Simulation summary

Crystal	Symmetry	Functional	Remark	Formation energy referenced to the I4̄2d phases of BeCN₂ and BeSiN₂ [meV atom⁻¹]
Be₄Si₃CN₈	C2, #5	r2SCAN	doubtful: the cell and its end members may not have kept one structure	130.0
Be₂SiCN₄	I2₁2₁2₁, #24	PBEsol	doubtful: the cell and its end members may not have kept one structure	128.5